First-principles data

We ran RPBE on rescaled r²SCAN geometries on N trapped at a vacancy of Ni in Ni3Al (space group Pm-3m) (N next to 5 Ni, including the vacancy's formation, N taken from N2 gas, removed Ni referred to the pure element) (remark: not checked against measurements; run without spin, though r2SCAN would give the crystal moments) and found that its dissolution energy neglecting zero-point vibrations is 1.31 eV and its energy of dissolution (r2SCAN ZPVE included) is 1.35 eV. When the removal of one surface atom as ZrCl4(g) on rearranged form of bare monoclinic ZrO2(001), after adsorbing 8.4 HCl per nm² (1.07 nm² cell) is calculated with HSE06//r²SCAN+rVV10 (remark: not checked against measurements; a rebuilt layer, which a real surface needn't reach; an upper bound), the energy required for removal at the least strongly held site found, any ligands being taken from the surface is 0.94 eV. When an In atom (bonded to 6 O; 3.86 Å from the defect) at an O vacancy holding two H (charge +2; as one H on metal and a hydroxyl; the missing O was bonded to 1 In, 1 Ga and 1 Zn; nearest metals Zn at 1.9 Å, Ga at 1.9 Å, In at 2.3 Å, Ga at 3.3 Å and In at 3.7 Å) in amorphous 3:2:1 indium-gallium-zinc oxide is calculated with r²SCAN (remark: such values missed their lab check, which had only other elements; a learned potential made the glass), the C_Q(¹¹⁵In) is 157 MHz and the η (EFG) is 0.47. We ran r²SCAN on an O atom (bonded to 2 Ga and 1 Zn; 3.19 Å from the defect) at interstitial H (charge +1; as a hydroxyl; nearest metals Zn at 2.4 Å, Ga at 2.6 Å, In at 2.7 Å, Ga at 2.9 Å and Ga at 3.3 Å) in amorphous In-Ga-Zn oxide (In:Ga:Zn = 1:4:1) (remark: such values missed their lab check; a learned potential made the glass) and found that its electric quadrupole coupling constant C_Q of the O-17 nucleus is 5.41 MHz and its η (EFG) is 0.49. We ran one-shot HSE06 on r²SCAN+rVV10 orbitals and geometries on a free-standing (110)-cut membrane of rutile-structured TiO2 (P42/mnm) comprising 6 cationic layers (p(2×1), clean surfaces, 2 substitutional Ga at Ti sites with 1 O vacancy per 38 Å² cell, dopants in the surface cation layer) (remark: the same calculation in r2SCAN+rVV10 missed its lab check) and found that its segregation energy per Ga atom from the film center, negative if favored is -0.294 eV per Ga. When an O atom (bonded to 1 In and 2 Ga; 2.87 Å from the defect) at an O vacancy with one H 3.6 Å away (charge -1; as H on metal; the missing O was bonded to 1 In and 2 Ga; the metals nearest to the vacant site are In at 1.5 Å, Ga at 1.7 Å, In at 2.5 Å, Ga at 3.0 Å and Ga at 3.3 Å) in indium gallium oxide (amorphous, 1 In per 2 Ga) is calculated with HSE06 on r²SCAN geometries (remark: such values missed their lab check; a learned potential made the glass; metals trap two of the electrons, and in HSE06 such forms are almost never as stable as charge +1), the electric quadrupole coupling constant C_Q of the O-17 nucleus is 5.36 MHz. When a two-Si-backed N dangling-bond trap near Si3N4 on polar-face Al0.25Ga0.75N (4.8 Å into the amorphous Si3N4 from interface 2, the N face, (000-1), of Al0.25Ga0.75N against Si3N4, total charge 0, reaction: N-H + H′2 → N-H′ + HH′) is calculated with RPBE (remark: one path at one site in one model; not checked against measurements), the IS energy vs. isolated neutral passivated site + H2(g) is 1.01 eV and the energy of the final configuration relative to an isolated uncharged passivated centre and one H2 molecule in vacuum is 1.01 eV. We ran RPA on r²SCAN's orbitals on interstitial K in amorphous TeO2 (total charge +1, sample mean over the set of cells) (remark: not checked against measurements; a learned potential made the glass; a lower path may be missing; from 1 of 2 cells) and found that its change from r2SCAN in the barrier to migrate 10 Å from the lowest site is 0.01 eV. We ran HSE06 on r²SCAN geometries on AlAs (F-43m) with Zn on 3.12% of the Al sites (6.8×10²⁰ cm⁻³) (periodic array of neutral dopants, at the undoped r2SCAN lattice, no spin-orbit coupling) (remark: not checked against measurements) and found that its Fermi velocity relative to that of the undoped band, corrected for supercell zone folding is 1.01, its unfolded spectral weight at the Fermi wave vector kF is 86 %, its site-projected band weight on Zn (Fermi surface) is 3.4 % and its contribution of the replaced host atom to the band at the Fermi surface before doping is 0.5 %. We ran r²SCAN on r²SCAN+rVV10 geometries on a surface In atom (bonded to 5 O, and to N of the adsorbate; 1.0 Å below the adsorbate-free surface's top heavy atom; one of 2 alike) beside intact adsorbed Hf(NMe2)4 on pristine bixbyite-type In2O3(111) (coverage = 0.56/nm2) and found that its Bader charge on In in the ground state is 1.89 e and its Bader atomic charge q(In) in the core-hole final state, hole charge counted is 2.30 e. We ran r²SCAN on one impact of a neutral 25 eV Ar atom on β-Si3N4(0001) slab with 6.0 F atoms and 6.0 NH groups per nm² (perpendicular incidence, target point 0.1 Å from the highest Si, line 0.93 Å from F lying 1.1 Å above the top and 0.10 Å from Si lying 0.1 Å below the top, substrate at 0 K, snapshot at the projectile's force maximum) (remark: not checked against measurements; one trajectory, not a mean) and found that its potential energy with respect to the substrate at rest and the projectile at infinite separation is 6.78 eV. When Be replacing Ga complexed with Zr replacing Ga in monoclinic Ga2O3 (charge +1, spin 1/2, on the Ga site with 4 O at a mean 1.84 Å and the Ga site with 6 O at a mean 2.00 Å, about C1 symmetry, nucleus: O with 1 Be at 1.87 Å and 2 Ga at 2.11 Å, with the most spin) is calculated with r²SCAN on HSE06 geometries (remark: in a test radical the isotropic part was over 25% off the all-electron value), the ¹⁷O isotropic hyperfine coupling constant is -102 MHz and the uniaxial hyperfine constant b of the oxygen-17 nucleus (A∥ = a + 2b) is -124 MHz. We ran PBEsol (partly with r²SCAN force constants) + T-matrix and Boltzmann transport on Cr on Al's site in wurtzite AlN (space group P63mc) (charge -1, 4 unpaired electrons, no free-carrier scattering, 1e20 defects/cm³) (remark: the same calculation in r2SCAN missed its lab check on dopants that give free carriers; leaves out scattering by the defect's spin or reorientation; sensitive to a small gap between the defect's levels) and found that its mean inverse phonon lifetime at 2 THz from the defect mass difference alone is 0.13 ns⁻¹, its mean inverse phonon lifetime at 3 THz from the defect mass difference alone is 0.77 ns⁻¹, its mean inverse phonon lifetime at 4 THz from the defect mass difference alone is 3.3 ns⁻¹, its mean inverse phonon lifetime at 6 THz from the defect mass difference alone is 48 ns⁻¹, its mean inverse phonon lifetime at 8 THz from the defect mass difference alone is 42 ns⁻¹ and its mean inverse phonon lifetime at 12 THz from the defect mass difference alone is 33 ns⁻¹. We ran rev-vdW-DF2//r²SCAN+rVV10 on the reaction O-H* + Cu(dmap)2 → O-Cu(dmap)* + Hdmap (first ligand exchange; dmap = 1-dimethylamino-2-propoxo) on (0001)-oriented α-Al2O3 with a hydroxylated surface, 15.3 bridge-bonded OH per nm² (slab model with a 1.37 nm² lateral cell) (remark: r2SCAN+rVV10 missed its lab check on barriers; a higher saddle may lie on the way) and found that its activation barrier from the adsorbed state is 1.02 eV, its apparent activation energy (TS relative to the separated reactants) is -0.43 eV, its barrier for the back reaction of the adsorbed products is 0.07 eV and its energetic span of the reaction path, desorption included (largest rise from any state to a later one) is 1.72 eV. We ran RPBE//r²SCAN+rVV10 on the etch step (*NH)2(*O)Si(OH) + HF(g) → (*NH)2(*O)SiF + H2O(g) (HF replacing OH) on amorphous Si2N2O surface with 1.7 NH2/nm², 3.4 OH/nm² and 3.4 NH/nm² (reacting Si: initial d(Si-O) = 1.62, 1.66 Å, d(Si-N) = 1.70, 1.73 Å, 1.62 Å bond broken, 1.18 nm² supercell) (remark: not checked against measurements; one patch of a glass that a learned potential made; one site of one small amorphous model; the surface is metastable, as it has a lower form) and found that its reactant adsorption energy (negative if bound) is -0.48 eV. When antimony on Si sites in the tetragonal MoSi2(110) / N-terminated TiN(111) coincidence interface (area per solute 0.71 nm², supercell with 4:9 surface cells, rotation angle 0.1°, in-plane strains in TiN of 0.9% and 0.6%) is calculated with RPBE (remark: the same calculation in r2SCAN missed its lab check; an idealized interface, with no sites tried inside the TiN; the fracture surfaces are metastable), the Rice-Wang ΔW_sep per solute, solute retained on the cleaved MoSi2 surface (< 0 embrittling) is -1.39 eV. We ran r²SCAN on an O atom (bonded to 3 In; 3.15 Å from the defect) at an O vacancy (charge +2; the missing O was bonded to 4 In; nearest metals In at 2.2 Å, In at 2.4 Å, In at 2.7 Å, In at 2.8 Å and In at 3.5 Å) in amorphous 10:1:1 indium-gallium-zinc oxide (remark: such values missed their lab check; a learned potential made the glass) and found that its electric quadrupole coupling constant C_Q of the O-17 nucleus is 4.92 MHz and its η (EFG) is 0.28. When the reaction Si-H* + SiH2Me2 → Si-SiHMe2* + H2 (ligand exchange on a hydrogen-ended surface) on H/Si(100)-(2×1) with one H at each end of every dimer (simulation box cross-sectional area: 1.18 nm2) is calculated with r²SCAN+rVV10, the outward dipole moment of the cell at the transition state relative to the unreacted surface is 0.54 e Å and the Δμ⊥ per cell after the step vs. the surface before it (positive outward, any gas product removed) is 0.19 e Å. We ran LAK on r²SCAN geometries on GaSb (F-43m) with Be on 6.25% of the Ga sites (1.1×10²¹ cm⁻³) (periodic array of neutral dopants, at the undoped r2SCAN+rVV10 lattice, no spin-orbit coupling) (remark: the same calculation in HSE06 missed its lab check) and found that its calculated energy gap change due to doping, between the band edges of host character is 0.061 eV. We ran B3LYP-D4/C-PCM on the third transition state in the aqueous cleavage of the Si-C bond of Si(OH)2F-CH2SiH3 (a cluster model of SiC or SiCO) by NH2O⁻ (3 further explicit waters, etchant at 1 mol/L, associative path; at this point: Si-C breaks and H transfer) and found that its Si-C bond distance (bond to the leaving group) is 2.543 angstrom and its abs(ν_imag) is 520 cm⁻¹. When oxygen-vacancy–hydrogen complex near the interface of an amorphous Al2O3 film on amorphous SiO2 (1.7 Å into the a-SiO2 from interface 1) is calculated with TASK (remark: one site in one model; shallow levels aren't counted; the passivant doesn't stay bonded at the defect), the most stable defect charge state with the Fermi energy at the amorphous Al2O3 valence-band edge is 3 e and the q(EF = E_CBM), a-Al2O3 is -1 e. When Ge–Ge bond scission in the Ge model cluster Ge(OH)F2–GeH3 by F⁻(aq) (explicit solvation by 3 further H2O, 1 mol dm⁻³ etchant, by an associative mechanism) is calculated with ωB97M-V/SMD//B3LYP-D4 (remark: this method missed its lab check), the free energy of the product complex with respect to the isolated reactants at 25 °C is -7.8 kJ/mol. When an O atom (neighbours Ga at 1.82 Å (which has 4 O), Ga at 1.83 Å (3 O), In at 2.22 Å (6 O); 4.03 Å from the defect) at an O vacancy holding one H (charge 0; as H on metal; the missing O was bonded to 3 In; nearest metals In at 2.0 Å, In at 2.1 Å, Ga at 2.4 Å, In at 2.6 Å and Ga at 3.1 Å) in amorphous In-Ga-Zn oxide (In:Ga:Zn = 2:3:1) is calculated with HSE06 on r²SCAN geometries (remark: not checked against measurements; a learned potential made the glass; it may ionize in a larger cell; this form is never the stable one in HSE06), the ¹⁷O Fermi contact term is -47.1 MHz, the ¹⁷O hyperfine tensor eigenvalue closest to zero is -34.1 MHz, the intermediate-magnitude principal value of the ¹⁷O hyperfine tensor is -34.8 MHz and the largest-magnitude principal value of the ¹⁷O hyperfine tensor is -72.5 MHz. When an O vacancy near the interface of HfO2 on Ge(001) (0.4 Å into the amorphous HfO2 from interface 1, the upper (001) face of Ge against HfO2) is calculated with HISS (remark: one site in one model; one charge is only metastable; the same calculation in HSE06 missed its lab check), the energy of the 0/-2 charge transition level above the valence-band maximum of germanium is 1.17 eV.